HISS predicts that BaBi2Al2O7 [R32] has a calculated width of the largest electronic gap close to EF of 5.124 eV and a calculated E_LUMO − E_HOMO of 5.124 eV.
DFT (PBEsol) predicts that a neutral B interstitial in Mg5LaY2 [I4/mmm] (40-atom cell) has a mean density of states in a window of roughly ±0.4 eV centred on EF of 0.753 states/eV per atom.
r2SCAN meta-GGA gives a neutral N vacancy in Ba3SnN [P63/mmc] (30-atom cell, from the pure elements) a formation energy E_f of 0.26 eV.
r2SCAN meta-GGA gives a thin film exposing the (110) face of BiRu2Sc (~9 Å thick) an E_vac − EF of 3.99 eV.